Calculated properties

With PBEsol, we obtain for a rutile TiO2 supercell (8 formula units) containing 2 interstitial Li plus 2 Y substituting for Ti (lowest arrangement found, stress-free, space group Ima2, the ideal rutile cell's axes a ≤ b) (remark: the same calculation in PBEsol on the r2SCAN+rVV10 structure missed its lab check) a high-frequency dielectric constant along a of 5.34, an ε_∞ along b of 5.34 and a high-frequency dielectric constant along c of 5.78. Calculations on perovskite SrTiO3 ((110) film at -3% biaxial strain, space group Imm2, pseudocubic axes a ≤ b) with PBEsol (remark: the same calculation in PBEsol on the r2SCAN+rVV10 structure missed its lab check) yield a high-frequency dielectric constant along a of 6.25, an ε_∞ along b of 6.25 and a high-frequency dielectric constant along c of 6.29. Calculations on perovskite SrTiO3 with 3 Ba for Sr in 4 formula units (lowest arrangement found, (001) film at +1% biaxial strain, space group Pmm2, pseudocubic axes a ≤ b) with PBEsol on r²SCAN+rVV10 geometries (remark: this method missed its lab check; for one orientation of the dopants) yield a high-frequency dielectric constant along a of 5.77, an ε_∞ along b of 5.77 and a high-frequency dielectric constant along c of 6.26. Calculations on rutile TiO2 ((101) film strained 25% of the way to the lattice of RuO2, space group P21/c, the ideal rutile cell's axes) with PBEsol on r²SCAN+rVV10 geometries (remark: this method missed its lab check) yield a high-frequency dielectric constant along a of 7.45, an ε_∞ along b of 7.40 and a high-frequency dielectric constant along c of 8.83. Calculations on anatase TiO2:In,Cl (1 In replacing Ti, 1 Cl replacing O, 8-formula-unit cell) (lowest arrangement found, stress-free, space group P1, the ideal anatase cell's axes a ≤ b) with PBEsol on r²SCAN+rVV10 geometries (remark: this method missed its lab check; functionals give different forms of the anatase cell) yield a high-frequency dielectric constant along a of 5.97, an ε_∞ along b of 5.21 and a high-frequency dielectric constant along c of 5.49. Calculations on rutile-type TiO2 with 1 Al and 1 Ta substituted on the Ti sublattice per 8-formula-unit cell (lowest arrangement found, stress-free, space group Cm, the ideal rutile cell's axes a ≤ b) with PBEsol (remark: the same calculation in PBEsol on the r2SCAN+rVV10 structure missed its lab check) yield a high-frequency dielectric constant along a of 6.40, an ε_∞ along b of 6.40 and a high-frequency dielectric constant along c of 7.46. With PBEsol, we obtain for perovskite SrTiO3 with 1 Hf for Ti in 4 formula units ((001) film at -3% biaxial strain, space group P4, pseudocubic axes a ≤ b) (remark: the same calculation in PBEsol on the r2SCAN+rVV10 structure missed its lab check; for one orientation of the dopants) a high-frequency dielectric constant along a of 5.67, an ε_∞ along b of 5.67 and a high-frequency dielectric constant along c of 5.31. With LDA, we obtain for rutile TiO2 ((111) film strained 50% of the way to the lattice of MoO2, space group C2/c, the ideal rutile cell's axes a ≤ b) (remark: the same calculation in PBEsol on the r2SCAN+rVV10 structure missed its lab check) a high-frequency dielectric constant along a of 6.95, an ε_∞ along b of 6.95 and a high-frequency dielectric constant along c of 8.64. Calculations on perovskite SrTiO3 with 1 La for Sr and 1 Al for Ti in 4 formula units (lowest arrangement found, stress-free, space group P2, pseudocubic axes a ≤ b ≤ c) with PBEsol on r²SCAN+rVV10 geometries (remark: this method missed its lab check) yield a high-frequency dielectric constant along a of 5.78, an ε_∞ along b of 5.66 and a high-frequency dielectric constant along c of 5.73. With PBEsol, we obtain for rutile TiO2 with 1 Be for Ti and 1 interstitial Be in 16 formula units (lowest arrangement found, stress-free, space group C2/m, the ideal rutile cell's axes a ≤ b) (remark: the same calculation in PBEsol on the r2SCAN+rVV10 structure missed its lab check; the rutile cell is partly reconstructed; the rutile cell can't hold a distortion that may lower it) a high-frequency dielectric constant along a of 6.63, an ε_∞ along b of 6.90 and a high-frequency dielectric constant along c of 7.84. Calculations on a (110) superlattice of rutile TiO2 and ZrO2 (1 and 3 cation planes in turn, stress-free, space group Pm, the ideal rutile cell's axes a ≤ b) with PBEsol on r²SCAN+rVV10 geometries (remark: this method missed its lab check) yield a high-frequency dielectric constant along a of 5.23, an ε_∞ along b of 5.23 and a high-frequency dielectric constant along c of 5.77. With PBEsol on r²SCAN+rVV10 geometries, we obtain for rutile TiO2 with 2 Al for Ti and 1 O vacancy in 16 formula units (lowest arrangement found, (110) film strained 50% of the way to the lattice of SnO2, space group Cm, the ideal rutile cell's axes a ≤ b) (remark: this method missed its lab check; the rutile cell can't hold a distortion that may lower it; for one orientation of the dopants) a high-frequency dielectric constant along a of 6.19, an ε_∞ along b of 6.19 and a high-frequency dielectric constant along c of 7.11. Calculations on rutile-type TiO2 with 4 Mg and 8 Ta substituted on the Ti sublattice per 12-formula-unit cell (lowest arrangement found, stress-free, space group P42/mnm, the ideal rutile cell's axes a ≤ b) with PBEsol on r²SCAN+rVV10 geometries (remark: this method missed its lab check) yield a high-frequency dielectric constant along a of 4.98, an ε_∞ along b of 4.98 and a high-frequency dielectric constant along c of 5.47. Calculations on rutile TiO2–SiO2 with (001) superlattice ordering (1 and 3 cation planes in turn, stress-free, space group Cmmm, the ideal rutile cell's axes a ≤ b) with PBEsol (remark: the same calculation in PBEsol on the r2SCAN+rVV10 structure missed its lab check) yield a high-frequency dielectric constant along a of 4.39, an ε_∞ along b of 4.39 and a high-frequency dielectric constant along c of 4.93. Calculations on perovskite SrTiO3 with 1 Hf for Ti in 4 formula units ((111) film clamped to the lattice of SrRuO3, space group P1, pseudocubic axes a ≤ b ≤ c) with PBEsol on r²SCAN+rVV10 geometries (remark: this method missed its lab check; for one orientation of the dopants) yield a high-frequency dielectric constant along a of 5.68, an ε_∞ along b of 5.68 and a high-frequency dielectric constant along c of 5.56. Calculations on Sc-doped rutile TiO2 with 2 Sc replacing Ti and 1 O vacancy per 8 formula units (lowest arrangement found, (110) film clamped to the lattice of RuO2, space group Imm2, the ideal rutile cell's axes a ≤ b) with PBEsol on r²SCAN+rVV10 geometries (remark: this method missed its lab check; for one orientation of the dopants) yield a high-frequency dielectric constant along a of 5.66, an ε_∞ along b of 5.66 and a high-frequency dielectric constant along c of 6.27.